Q: What does HSE give for Pt on Si's site in ZrSiO4 (I41/amd)?
A: The shortest Pt–O bond length, q = -1 is 1.92 angstrom, the Pt off-site displacement, q = -1 is 0.00 angstrom, the shortest Pt–O bond length, q = -2 is 1.97 angstrom, the Pt off-site displacement, q = -2 is 0.00 angstrom, the shortest Pt–O bond length, q = -3 is 1.94 angstrom and the Pt off-site displacement, q = -3 is 0.86 angstrom.

Task: estimate the DD-RSH-CAM result for a Pt_Ce center in fluorite CeO2.
Answer: shortest Pt–O bond length, q = -2 2.00 angstrom and Pt off-site displacement, q = -2 1.31 angstrom

Q: What does HSE give for a Pt_Ba center in tetragonal BaTiO3 (#99) (remark: the perfect host is probably unstable at 0 K)?
A: The shortest Pt–O bond length, q = +6 is 1.93 angstrom, the Pt off-site displacement, q = +6 is 0.94 angstrom, the shortest Pt–O bond length, q = +5 is 1.93 angstrom, the Pt off-site displacement, q = +5 is 0.91 angstrom, the shortest Pt–O bond length, q = +1 is 1.92 angstrom and the Pt off-site displacement, q = +1 is 1.44 angstrom.